Calculated properties

Within DFT-r2SCAN, RbCsTe (No. 129) (remark: doubtful) is found to have a hole mass (harmonic mean over directions) of 2.778 m_e.

Within TM, CuBiO2 (No. 194) is found to have a hole mass (harmonic mean over directions) of 1.484 m_e.